Relaxed structures from a DFT study of In on Se's site in free-standing monolayer 1T-PtSe2

They can include metastable forms and reference structures, such as a clean host or a free molecule. Learned potentials proposed many of the starting structures, and made any amorphous part.

A slab (InPt25Se49, charge +2, net moment 1 μB), relaxed in HSE06:
75
Lattice="18.4601 0 0 -9.23 15.9869 0 0 0 19" pbc="T T F"
Se 1.847 1.065 7.679
Se 5.537 1.064 7.744
Se 12.924 1.064 7.744
Se 16.613 1.065 7.679
Se 0 4.264 7.679
Se -1.844 7.46 7.744
Se 1.844 7.46 7.744
Se -5.537 13.857 7.744
Se 5.538 13.857 7.744
Se 9.23 1.062 7.766
Se 3.674 4.253 7.765
Se 7.375 4.254 7.768
Se 11.086 4.254 7.768
Se 14.786 4.253 7.766
Se 5.526 7.457 7.768
Se 9.23 7.46 7.761
Se 12.935 7.457 7.768
Se -3.689 10.66 7.766
Se 0 10.658 7.771
Se 3.689 10.66 7.766
Se 7.381 10.671 7.768
Se 11.079 10.67 7.768
Se -1.845 13.855 7.771
Se 1.846 13.855 7.771
Se 9.23 13.876 7.765
Pt 3.683 0.005 9.028
Pt 14.777 0.005 9.028
Pt 0 0.055 8.981
Pt -1.798 3.17 8.982
Pt 1.799 3.17 8.982
Pt 0 6.384 9.028
Pt 7.38 0.003 9.064
Pt 11.081 0.003 9.065
Pt 5.517 3.201 9.055
Pt 9.23 3.194 9.07
Pt 12.943 3.201 9.055
Pt 3.685 6.375 9.055
Pt 7.382 6.393 9.064
Pt 11.079 6.393 9.064
Pt 14.776 6.375 9.055
Pt -5.535 9.594 9.07
Pt -1.846 9.587 9.064
Pt 1.846 9.587 9.064
Pt 5.536 9.594 9.07
Pt 9.23 9.595 9.064
Pt -3.696 12.792 9.064
Pt 0 12.789 9.074
Pt 3.697 12.792 9.064
Pt 7.398 12.806 9.055
Pt 11.063 12.806 9.055
Se 3.62 2.123 10.342
Se 14.841 2.123 10.343
Se -1.802 5.27 10.343
Se 1.803 5.271 10.342
Se -7.413 14.988 10.342
Se 7.413 14.988 10.342
Se 7.363 2.145 10.356
Se 11.097 2.145 10.356
Se 5.534 5.326 10.373
Se 9.23 5.336 10.368
Se 12.927 5.326 10.374
Se -3.693 8.502 10.356
Se 0 8.502 10.358
Se 3.693 8.502 10.356
Se 7.39 8.523 10.368
Se 11.07 8.523 10.368
Se -5.56 11.735 10.356
Se -1.854 11.719 10.37
Se 1.854 11.719 10.37
Se 5.56 11.735 10.356
Se 9.23 11.729 10.373
Se -3.713 14.933 10.357
Se 0 14.93 10.37
Se 3.714 14.933 10.358
In 0.001 2.132 11.321

A slab (InPt25Se49, charge +2, net moment 1 μB), relaxed in HSE06:
75
Lattice="18.4601 0 0 -9.23 15.9869 0 0 0 19" pbc="T T F"
Se 1.845 1.066 7.692
Se 16.614 1.066 7.692
Se -0.001 4.263 7.692
Se 5.536 1.064 7.754
Se 9.23 1.062 7.776
Se 12.924 1.064 7.755
Se 3.671 4.251 7.777
Se 7.374 4.254 7.778
Se 11.086 4.254 7.778
Se 14.789 4.251 7.777
Se -1.844 7.46 7.755
Se 1.843 7.46 7.754
Se 5.525 7.457 7.778
Se 9.23 7.461 7.77
Se 12.935 7.456 7.778
Se -3.689 10.66 7.776
Se 0 10.659 7.781
Se 3.688 10.66 7.776
Se 7.381 10.671 7.778
Se 11.079 10.671 7.778
Se -5.538 13.858 7.754
Se -1.846 13.855 7.781
Se 1.845 13.855 7.782
Se 5.537 13.858 7.755
Se 9.23 13.88 7.777
Pt 3.683 0.005 9.039
Pt 14.776 0.005 9.04
Pt -0.001 0.057 8.998
Pt -1.797 3.169 8.998
Pt 1.796 3.169 8.997
Pt 0 6.385 9.039
Pt 7.379 0.003 9.075
Pt 11.08 0.003 9.075
Pt 5.516 3.2 9.065
Pt 9.23 3.194 9.08
Pt 12.944 3.2 9.065
Pt 3.683 6.374 9.065
Pt 7.381 6.393 9.073
Pt 11.079 6.393 9.073
Pt 14.777 6.374 9.065
Pt -5.536 9.594 9.08
Pt -1.846 9.587 9.075
Pt 1.846 9.587 9.075
Pt 5.535 9.594 9.08
Pt 9.23 9.595 9.073
Pt -3.697 12.792 9.075
Pt 0 12.79 9.084
Pt 3.696 12.792 9.075
Pt 7.397 12.807 9.065
Pt 11.062 12.807 9.065
Se 3.62 2.122 10.355
Se 7.362 2.145 10.365
Se 11.097 2.145 10.366
Se 14.839 2.122 10.356
Se -1.802 5.272 10.356
Se 1.802 5.272 10.356
Se 5.533 5.326 10.382
Se 9.23 5.336 10.377
Se 12.927 5.326 10.383
Se -3.693 8.501 10.366
Se 0 8.502 10.368
Se 3.693 8.501 10.365
Se 7.39 8.523 10.377
Se 11.07 8.523 10.377
Se -5.561 11.736 10.365
Se -1.855 11.719 10.38
Se 1.854 11.719 10.38
Se 5.56 11.735 10.365
Se 9.23 11.729 10.382
Se -3.714 14.934 10.368
Se -0.001 14.931 10.38
Se 3.713 14.933 10.369
Se -7.412 14.988 10.356
Se 7.411 14.987 10.356
In 0 2.132 11.308

A slab (InPt25Se49, charge +1, net moment 2 μB), relaxed in HSE06:
75
Lattice="18.4601 0 0 -9.23 15.9869 0 0 0 19" pbc="T T F"
Se 9.231 1.056 8.129
Se 3.777 4.313 8.073
Se 7.394 4.259 8.094
Se 11.066 4.259 8.095
Se 14.685 4.311 8.077
Se 5.539 7.472 8.095
Se 9.23 7.46 8.072
Se 12.921 7.471 8.095
Se -3.683 10.662 8.129
Se 0 10.659 8.145
Se 3.684 10.663 8.13
Se 7.375 10.652 8.095
Se 11.085 10.651 8.094
Se 9.23 13.757 8.073
Se -1.844 13.854 8.143
Se 1.845 13.855 8.145
Se 5.523 1.054 8.15
Se 12.938 1.054 8.153
Se -1.828 7.452 8.154
Se 1.827 7.453 8.153
Se -5.536 13.875 8.15
Se 5.535 13.875 8.153
Se 1.817 1.083 8.264
Se 16.642 1.083 8.266
Se -0.001 4.23 8.267
Pt 7.386 -0.001 9.442
Pt 11.074 -0.001 9.444
Pt 5.556 3.209 9.418
Pt 9.23 3.197 9.415
Pt 12.904 3.209 9.421
Pt 3.711 6.405 9.42
Pt 7.391 6.399 9.387
Pt 11.069 6.399 9.387
Pt 14.749 6.405 9.421
Pt -5.537 9.593 9.415
Pt -1.846 9.594 9.444
Pt 1.846 9.594 9.444
Pt 5.537 9.593 9.416
Pt 9.23 9.584 9.387
Pt -3.69 12.789 9.442
Pt 0 12.79 9.447
Pt 3.69 12.789 9.444
Pt 7.385 12.768 9.42
Pt 11.075 12.768 9.418
Pt 1.929 3.245 9.536
Pt 16.531 3.245 9.541
Pt 0 6.402 9.497
Pt 9.23 15.892 9.536
Pt -5.531 15.983 9.493
Pt 5.531 15.983 9.497
Se 7.388 2.142 10.73
Se 11.071 2.142 10.731
Se 5.565 5.344 10.716
Se 9.23 5.341 10.699
Se 12.895 5.345 10.717
Se -3.704 8.525 10.731
Se 3.704 8.524 10.732
Se 7.394 8.52 10.699
Se 11.066 8.521 10.698
Se -5.545 11.715 10.73
Se -1.85 11.722 10.745
Se 1.85 11.722 10.746
Se 5.546 11.715 10.731
Se 9.23 11.693 10.715
Se -0.001 14.925 10.745
Se 3.755 2.143 10.792
Se 14.705 2.143 10.797
Se -1.887 5.378 10.797
Se 1.888 5.376 10.795
Se 0 8.548 10.764
Se -7.363 14.862 10.792
Se -3.674 14.911 10.761
Se 3.673 14.911 10.763
Se 7.364 14.862 10.795
In 0 2.132 10.928

A slab (InPt25Se49, charge +1), relaxed in HSE06:
75
Lattice="18.4601 0 0 -9.23 15.9869 0 0 0 19" pbc="T T F"
Se 1.849 1.064 7.542
Se 16.611 1.064 7.542
Se 0 4.267 7.541
Se 5.541 1.073 7.655
Se 9.23 1.072 7.69
Se 12.918 1.073 7.654
Se 3.68 4.256 7.667
Se 7.375 4.258 7.715
Se 11.085 4.258 7.715
Se 14.781 4.256 7.667
Se -1.854 7.46 7.654
Se 1.854 7.46 7.654
Se 5.529 7.456 7.715
Se 9.23 7.461 7.724
Se 12.931 7.456 7.715
Se -3.697 10.655 7.69
Se 0 10.657 7.681
Se 3.697 10.655 7.69
Se 7.384 10.668 7.715
Se 11.076 10.668 7.715
Se -5.543 13.849 7.655
Se 5.542 13.849 7.655
Se -1.848 13.856 7.681
Se 1.847 13.856 7.681
Se 9.23 13.87 7.667
Pt 0 0.096 8.847
Pt 1.763 3.15 8.847
Pt -1.763 3.15 8.847
Pt 3.674 0.011 8.916
Pt 14.785 0.011 8.916
Pt 0 6.375 8.916
Pt 7.376 0.004 8.978
Pt 11.083 0.004 8.978
Pt 5.502 3.196 8.981
Pt 9.23 3.194 9.01
Pt 12.958 3.196 8.981
Pt -3.673 6.365 8.981
Pt 3.672 6.365 8.981
Pt 7.377 6.391 9.018
Pt 11.083 6.391 9.018
Pt -5.535 9.594 9.01
Pt -1.846 9.584 8.977
Pt 1.845 9.584 8.978
Pt 5.534 9.594 9.011
Pt 9.23 9.6 9.018
Pt -7.4 12.821 8.981
Pt -3.699 12.794 8.978
Pt 0 12.79 8.982
Pt 3.699 12.794 8.978
Pt 7.4 12.821 8.981
Se 3.582 2.118 10.234
Se 14.878 2.118 10.233
Se -1.779 5.242 10.233
Se 1.779 5.242 10.233
Se -7.427 15.023 10.234
Se 7.426 15.023 10.233
Se 7.356 2.134 10.285
Se 11.104 2.134 10.284
Se 5.514 5.316 10.304
Se 9.23 5.328 10.318
Se 12.946 5.315 10.304
Se -3.68 8.501 10.284
Se 0 8.49 10.26
Se 3.68 8.501 10.285
Se 7.383 8.527 10.318
Se 11.077 8.527 10.318
Se -5.554 11.747 10.285
Se -1.851 11.721 10.28
Se 1.851 11.721 10.28
Se 5.554 11.747 10.285
Se 9.23 11.751 10.304
Se -3.724 14.94 10.26
Se 0 14.927 10.28
Se 3.724 14.94 10.26
In 0.009 2.125 11.459

A slab (InPt25Se49, net moment 1 μB), relaxed in HSE06:
75
Lattice="18.4601 0 0 -9.23 15.9869 0 0 0 19" pbc="T T F"
Se 7.396 4.249 8.13
Se 11.064 4.249 8.13
Se 3.803 4.329 8.066
Se 14.657 4.329 8.066
Se 9.23 7.445 8.093
Se -1.84 7.468 8.137
Se 1.84 7.468 8.137
Se 5.551 7.467 8.103
Se 12.909 7.467 8.103
Se 7.376 10.636 8.1
Se 11.084 10.636 8.099
Se -3.692 10.668 8.127
Se 0 10.673 8.132
Se 3.692 10.668 8.128
Se 9.23 13.705 8.052
Se -1.848 13.867 8.147
Se 1.848 13.867 8.147
Se 5.513 1.062 8.176
Se 9.23 1.065 8.154
Se 12.947 1.062 8.177
Se 0 4.253 8.244
Se -5.541 13.875 8.163
Se 5.541 13.875 8.164
Se 1.794 1.082 8.298
Se 16.666 1.083 8.299
Pt 5.544 3.21 9.446
Pt 12.916 3.21 9.446
Pt 3.711 6.417 9.419
Pt 7.389 6.393 9.411
Pt 11.07 6.393 9.41
Pt 14.749 6.418 9.419
Pt -1.846 9.605 9.433
Pt 1.846 9.605 9.433
Pt 5.538 9.588 9.418
Pt 9.23 9.575 9.396
Pt 12.922 9.588 9.418
Pt -3.692 12.793 9.446
Pt 0 12.798 9.444
Pt 3.692 12.793 9.446
Pt 7.378 12.751 9.427
Pt 11.082 12.751 9.427
Pt 7.38 0.003 9.459
Pt 11.08 0.003 9.459
Pt 9.23 3.194 9.452
Pt 1.896 3.266 9.524
Pt 16.564 3.266 9.524
Pt 0 6.422 9.47
Pt -5.545 15.983 9.512
Pt 5.545 15.983 9.512
Pt 9.23 15.859 9.567
Se 9.23 5.339 10.73
Se 5.549 5.35 10.731
Se 12.911 5.351 10.731
Se -3.691 8.535 10.734
Se 3.691 8.535 10.734
Se 7.388 8.521 10.71
Se 11.072 8.521 10.71
Se 0 8.562 10.748
Se -5.531 11.707 10.741
Se -1.845 11.727 10.742
Se 1.845 11.727 10.742
Se 5.531 11.707 10.742
Se 9.23 11.684 10.713
Se 7.38 2.136 10.762
Se 11.08 2.136 10.762
Se 3.72 2.152 10.799
Se 14.74 2.153 10.799
Se -1.878 5.395 10.769
Se 1.878 5.395 10.769
Se -7.36 14.824 10.797
Se 7.36 14.824 10.798
Se -3.678 14.909 10.771
Se 0 14.925 10.753
Se 3.678 14.909 10.771
In 0 2.07 10.948

A slab (InPt25Se49, net moment 1 μB), relaxed in HSE06:
75
Lattice="18.4601 0 0 -9.23 15.9869 0 0 0 19" pbc="T T F"
Se 9.23 13.706 8.045
Se 9.23 1.065 8.147
Se 3.808 4.331 8.053
Se 7.398 4.251 8.123
Se 11.063 4.25 8.123
Se 14.653 4.331 8.053
Se 9.23 7.446 8.088
Se -1.84 7.468 8.128
Se 1.841 7.468 8.128
Se 5.552 7.468 8.097
Se 12.909 7.468 8.097
Se 7.377 10.636 8.094
Se 11.084 10.635 8.093
Se -3.692 10.667 8.121
Se 0 10.672 8.125
Se 3.693 10.667 8.121
Se -1.848 13.866 8.139
Se 1.848 13.866 8.139
Se 5.515 1.062 8.166
Se 12.945 1.062 8.166
Se 0 4.251 8.229
Se -5.54 13.873 8.154
Se 5.541 13.873 8.154
Se 1.795 1.08 8.282
Se 16.665 1.079 8.282
Pt 5.545 3.21 9.436
Pt 9.23 3.194 9.446
Pt 12.916 3.21 9.436
Pt 3.711 6.416 9.41
Pt 7.39 6.393 9.405
Pt 11.071 6.393 9.405
Pt 14.749 6.416 9.41
Pt -5.538 9.589 9.413
Pt -1.846 9.603 9.426
Pt 1.847 9.603 9.426
Pt 5.538 9.589 9.413
Pt 9.23 9.576 9.391
Pt -3.692 12.792 9.438
Pt 0 12.797 9.437
Pt 3.692 12.792 9.438
Pt 7.379 12.752 9.419
Pt 11.082 12.752 9.419
Pt 7.381 0.003 9.451
Pt 11.08 0.003 9.451
Pt 1.894 3.262 9.507
Pt 16.566 3.262 9.507
Pt 0 6.419 9.458
Pt -5.545 15.983 9.499
Pt 5.545 15.983 9.499
Pt 9.23 15.864 9.555
Se 5.549 5.349 10.723
Se 9.23 5.339 10.724
Se 12.912 5.349 10.723
Se -3.691 8.534 10.727
Se 3.691 8.534 10.727
Se 7.388 8.521 10.705
Se 11.072 8.521 10.705
Se 0 8.558 10.739
Se -5.532 11.709 10.734
Se -1.845 11.726 10.735
Se 1.846 11.726 10.735
Se 5.533 11.709 10.734
Se 9.23 11.686 10.708
Se 0 14.925 10.746
Se 7.379 2.136 10.754
Se 11.081 2.136 10.754
Se 3.718 2.152 10.785
Se 14.743 2.152 10.785
Se -1.877 5.39 10.755
Se 1.877 5.39 10.755
Se -7.361 14.829 10.786
Se 7.362 14.829 10.786
Se -3.679 14.909 10.762
Se 3.679 14.909 10.762
In 0 2.077 10.955

A slab (InPt25Se49, charge -1), relaxed in HSE06:
75
Lattice="18.4601 0 0 -9.23 15.9869 0 0 0 19" pbc="T T F"
Se 3.865 4.363 8.126
Se 14.595 4.363 8.126
Se 9.23 13.655 8.126
Se 9.23 1.068 8.244
Se 7.409 4.265 8.221
Se 11.051 4.265 8.221
Se 5.552 7.481 8.221
Se 9.23 7.461 8.206
Se 12.908 7.481 8.221
Se 7.373 10.636 8.221
Se 11.087 10.636 8.221
Se -3.694 10.657 8.244
Se 0 10.657 8.239
Se 3.693 10.657 8.244
Se -1.847 13.856 8.239
Se 1.847 13.856 8.239
Se 5.531 1.063 8.262
Se 12.929 1.063 8.262
Se -1.84 7.456 8.262
Se 1.84 7.456 8.263
Se -5.539 13.863 8.263
Se 5.539 13.862 8.262
Se 1.816 1.084 8.381
Se 16.645 1.084 8.382
Se 0 4.228 8.382
Pt 5.573 3.208 9.536
Pt 9.23 3.199 9.541
Pt 12.887 3.208 9.536
Pt 3.718 6.42 9.536
Pt 7.392 6.4 9.516
Pt 11.068 6.4 9.516
Pt 14.742 6.42 9.536
Pt -1.845 9.596 9.549
Pt 1.845 9.596 9.549
Pt 5.539 9.591 9.541
Pt 9.23 9.583 9.516
Pt 12.921 9.591 9.541
Pt -3.689 12.788 9.549
Pt 0 12.79 9.542
Pt 3.689 12.788 9.549
Pt 7.375 12.754 9.536
Pt 11.085 12.754 9.536
Pt -1.843 15.985 9.549
Pt 1.843 15.985 9.549
Pt 1.953 3.259 9.623
Pt 16.507 3.259 9.623
Pt 0 6.402 9.596
Pt 9.23 15.863 9.622
Pt -5.531 15.983 9.596
Pt 5.531 15.983 9.595
Se 5.559 5.341 10.825
Se 9.23 5.334 10.829
Se 12.901 5.341 10.825
Se 7.388 8.524 10.829
Se 11.072 8.524 10.829
Se -1.841 11.727 10.848
Se 1.841 11.727 10.848
Se 9.23 11.699 10.825
Se 0 14.916 10.848
In 0 2.132 10.87
Se 7.395 2.12 10.863
Se 11.066 2.12 10.863
Se 3.766 2.152 10.874
Se 14.693 2.152 10.874
Se -1.901 5.383 10.874
Se 1.901 5.383 10.874
Se -3.688 8.541 10.863
Se 3.688 8.541 10.863
Se 0 8.552 10.864
Se -5.523 11.72 10.863
Se 5.523 11.72 10.863
Se -7.365 14.847 10.874
Se 7.364 14.847 10.874
Se -3.669 14.908 10.864
Se 3.67 14.908 10.864

A slab (InPt25Se49, charge -1, net moment 2 μB), relaxed in HSE06:
75
Lattice="18.4601 0 0 -9.23 15.9869 0 0 0 19" pbc="T T F"
Se 14.471 4.434 7.877
Se 3.822 4.33 8.031
Se 9.237 13.708 8.031
Se 5.543 1.064 8.114
Se 9.234 1.073 8.104
Se 12.935 1.067 8.099
Se 7.395 4.272 8.103
Se 11.037 4.268 8.088
Se -1.841 7.45 8.098
Se 1.851 7.446 8.117
Se 5.544 7.477 8.117
Se 9.214 7.47 8.097
Se 12.898 7.492 8.088
Se 0.011 10.649 8.094
Se 7.373 10.645 8.118
Se 11.074 10.644 8.104
Se -3.697 10.651 8.103
Se 3.702 10.652 8.116
Se -5.534 13.852 8.114
Se -1.838 13.851 8.094
Se 1.859 13.851 8.095
Se 5.554 13.859 8.118
Se 1.84 1.069 8.182
Se 16.673 1.083 8.192
Se 0.014 4.204 8.191
Pt 11.084 0 9.396
Pt 14.779 0.012 9.421
Pt 5.556 3.199 9.407
Pt 9.226 3.197 9.414
Pt 12.891 3.215 9.368
Pt 16.59 3.212 9.444
Pt -0.005 6.38 9.42
Pt 3.703 6.39 9.412
Pt 7.384 6.398 9.411
Pt 11.065 6.401 9.386
Pt 14.737 6.413 9.367
Pt -5.54 9.596 9.414
Pt -1.842 9.585 9.396
Pt 1.848 9.585 9.409
Pt 5.536 9.593 9.434
Pt 9.227 9.59 9.412
Pt -7.376 12.773 9.407
Pt -3.682 12.784 9.404
Pt 0.009 12.785 9.395
Pt 3.7 12.792 9.41
Pt 7.394 12.782 9.413
Pt -5.522 15.978 9.431
Pt -1.836 15.981 9.404
Pt 1.893 3.189 9.454
Pt -9.199 15.95 9.456
Se 3.728 2.125 10.728
Se 7.379 2.111 10.728
Se 11.075 2.117 10.717
Se 14.733 2.169 10.677
Se -1.895 5.341 10.676
Se 1.854 5.324 10.724
Se 5.548 5.325 10.716
Se 9.232 5.33 10.707
Se 12.911 5.336 10.665
Se -3.679 8.535 10.716
Se -0.004 8.529 10.706
Se 3.681 8.52 10.729
Se 7.387 8.524 10.726
Se 11.076 8.524 10.707
Se -5.522 11.738 10.728
Se -1.834 11.719 10.698
Se 1.848 11.722 10.704
Se 5.538 11.736 10.73
Se 9.239 11.717 10.717
Se -7.36 14.892 10.729
Se -3.663 14.905 10.717
Se 0.01 14.914 10.699
Se 3.688 14.923 10.707
Se 7.393 14.916 10.726
In -0.072 2.174 11.123

A slab (InPt25Se49, charge -2, net moment 1 μB), relaxed in HSE06:
75
Lattice="18.4601 0 0 -9.23 15.9869 0 0 0 19" pbc="T T F"
Se 3.938 4.405 7.963
Se 14.522 4.405 7.963
Se 9.23 13.572 7.964
Se 5.532 1.072 8.14
Se 9.23 1.079 8.133
Se 12.929 1.072 8.141
Se 7.413 4.267 8.128
Se 11.047 4.267 8.128
Se -1.848 7.452 8.141
Se 1.848 7.452 8.14
Se 5.556 7.484 8.128
Se 9.23 7.461 8.119
Se 12.904 7.484 8.128
Se 7.373 10.631 8.128
Se 11.087 10.631 8.128
Se -3.704 10.651 8.133
Se 0 10.654 8.11
Se 3.704 10.651 8.133
Se -5.546 13.858 8.14
Se -1.849 13.857 8.11
Se 1.849 13.857 8.111
Se 5.546 13.858 8.141
Se 1.802 1.091 8.25
Se 0 4.212 8.25
Se 16.658 1.091 8.25
Pt 7.383 -0.001 9.426
Pt 11.077 -0.001 9.426
Pt 5.566 3.209 9.422
Pt 9.23 3.197 9.449
Pt 12.894 3.209 9.423
Pt 3.716 6.414 9.422
Pt 7.39 6.398 9.425
Pt 11.07 6.398 9.425
Pt 14.744 6.414 9.423
Pt -5.538 9.592 9.449
Pt -1.845 9.592 9.426
Pt 1.845 9.592 9.426
Pt 5.538 9.592 9.448
Pt 9.23 9.585 9.425
Pt -3.691 12.791 9.426
Pt 0 12.79 9.412
Pt 3.691 12.791 9.426
Pt 7.38 12.76 9.422
Pt 11.08 12.76 9.422
Pt 3.689 0.002 9.461
Pt 14.771 0.002 9.461
Pt 1.895 3.226 9.498
Pt 16.564 3.226 9.499
Pt 0 6.391 9.461
Pt 9.23 15.93 9.498
Se 3.734 2.153 10.735
Se 14.726 2.153 10.735
Se 5.548 5.335 10.719
Se 9.23 5.33 10.738
Se 12.912 5.335 10.719
Se -1.885 5.355 10.735
Se 1.885 5.355 10.735
Se 0 8.548 10.737
Se 7.385 8.526 10.738
Se 11.075 8.526 10.738
Se -1.838 11.728 10.721
Se 1.838 11.728 10.721
Se 9.23 11.712 10.719
Se -7.381 14.874 10.735
Se -3.673 14.91 10.737
Se 0 14.912 10.721
Se 3.673 14.91 10.737
Se 7.381 14.874 10.735
Se 7.382 2.107 10.761
Se 11.077 2.107 10.761
Se -3.67 8.538 10.761
Se 3.67 8.537 10.761
Se -5.517 11.738 10.761
Se 5.517 11.737 10.761
In 0 2.132 11.037

A slab (InPt25Se49, charge +2, net moment 1 μB), relaxed in r2SCAN+rVV10:
75
Lattice="18.4222 0 0 -9.2111 15.9541 0 0 0 19" pbc="T T F"
Se 1.841 1.064 7.794
Se 16.581 1.064 7.795
Se 0 4.253 7.794
Se 5.522 1.062 7.853
Se 9.211 1.061 7.874
Se 12.901 1.062 7.853
Se 3.667 4.244 7.877
Se 7.36 4.246 7.881
Se 11.062 4.246 7.881
Se 14.755 4.244 7.877
Se -1.838 7.442 7.853
Se 1.838 7.442 7.853
Se 5.515 7.442 7.881
Se 9.211 7.445 7.879
Se 12.907 7.442 7.881
Se -3.682 10.637 7.874
Se 0 10.636 7.876
Se 3.682 10.637 7.874
Se 7.366 10.648 7.881
Se 11.056 10.648 7.881
Se -5.527 13.832 7.853
Se -1.842 13.827 7.876
Se 1.842 13.827 7.876
Se 5.527 13.832 7.853
Se 9.211 13.847 7.877
Pt 0 0.07 9.132
Pt -1.782 3.156 9.132
Pt 1.782 3.156 9.132
Pt 3.675 0.005 9.163
Pt 7.364 0.003 9.193
Pt 11.059 0.003 9.193
Pt 14.747 0.005 9.163
Pt 5.498 3.193 9.186
Pt 9.211 3.187 9.204
Pt 12.924 3.193 9.187
Pt 0 6.371 9.163
Pt 3.672 6.356 9.186
Pt 7.364 6.379 9.201
Pt 11.058 6.379 9.201
Pt 14.75 6.356 9.186
Pt -5.523 9.574 9.204
Pt -1.842 9.566 9.193
Pt 1.842 9.566 9.193
Pt 5.523 9.574 9.204
Pt 9.211 9.578 9.201
Pt -3.69 12.766 9.193
Pt 0 12.763 9.2
Pt 3.69 12.766 9.193
Pt 7.385 12.787 9.186
Pt 11.037 12.787 9.186
Se 3.618 2.114 10.509
Se 7.346 2.138 10.509
Se 11.077 2.138 10.509
Se 14.805 2.114 10.509
Se -1.798 5.267 10.509
Se 1.798 5.267 10.509
Se 5.517 5.312 10.529
Se 9.211 5.323 10.526
Se 12.905 5.313 10.529
Se -3.682 8.483 10.509
Se 0 8.486 10.509
Se 3.682 8.483 10.509
Se 7.373 8.506 10.526
Se 11.049 8.507 10.526
Se -5.548 11.714 10.509
Se -1.85 11.695 10.519
Se 1.85 11.695 10.519
Se 5.548 11.714 10.509
Se 9.211 11.711 10.529
Se -3.704 14.902 10.509
Se 0 14.9 10.519
Se 3.704 14.902 10.509
Se -7.391 14.955 10.509
Se 7.391 14.955 10.509
In 0 2.127 11.206

A slab (InPt25Se49, charge +2, net moment 1 μB), relaxed in rev-vdW-DF2:
75
Lattice="18.5935 0 0 -9.2967 16.1024 0 0 0 19" pbc="T T F"
Se 1.856 1.073 7.723
Se 16.736 1.072 7.724
Se 0 4.293 7.722
Se 5.574 1.072 7.779
Se 9.297 1.07 7.804
Se 13.019 1.071 7.78
Se 3.712 4.29 7.801
Se 7.432 4.287 7.808
Se 11.162 4.287 7.807
Se 14.884 4.288 7.803
Se -1.856 7.513 7.778
Se 1.857 7.513 7.779
Se 5.57 7.514 7.807
Se 9.297 7.514 7.804
Se 13.024 7.513 7.806
Se -3.716 10.737 7.804
Se 0 10.736 7.807
Se 3.716 10.737 7.805
Se 7.434 10.742 7.806
Se 11.159 10.743 7.806
Se -5.579 13.96 7.779
Se -1.859 13.955 7.807
Se 1.859 13.955 7.807
Se 5.577 13.959 7.78
Se 9.296 13.963 7.799
Pt 0 0.065 9.049
Pt -1.8 3.186 9.047
Pt 1.8 3.187 9.046
Pt 3.71 0.005 9.089
Pt 7.431 0.004 9.125
Pt 11.162 0.003 9.125
Pt 14.882 0.004 9.09
Pt 5.552 3.225 9.114
Pt 9.297 3.216 9.135
Pt 13.043 3.224 9.113
Pt 0 6.432 9.089
Pt 3.709 6.417 9.113
Pt 7.434 6.439 9.128
Pt 11.161 6.438 9.128
Pt 14.886 6.416 9.112
Pt -5.574 9.664 9.134
Pt -1.859 9.655 9.124
Pt 1.859 9.655 9.125
Pt 5.574 9.664 9.135
Pt 9.297 9.666 9.127
Pt -3.725 12.886 9.124
Pt 0 12.882 9.134
Pt 3.724 12.885 9.125
Pt 7.453 12.903 9.112
Pt 11.139 12.903 9.112
Se 3.651 2.137 10.431
Se 14.943 2.136 10.432
Se 7.413 2.159 10.44
Se 11.181 2.159 10.44
Se -1.816 5.314 10.43
Se 1.816 5.315 10.43
Se -3.716 8.561 10.439
Se -0.001 8.565 10.442
Se 3.716 8.561 10.44
Se -5.601 11.824 10.439
Se 5.6 11.824 10.44
Se -3.74 15.041 10.441
Se 3.738 15.04 10.443
Se -7.462 15.091 10.431
Se 7.461 15.091 10.432
Se 5.57 5.363 10.459
Se 9.297 5.373 10.457
Se 13.025 5.362 10.458
Se 7.442 8.585 10.457
Se 11.152 8.585 10.456
Se -1.869 11.804 10.453
Se 1.867 11.804 10.454
Se 9.297 11.818 10.457
Se 0 15.039 10.453
In 0.003 2.145 11.278
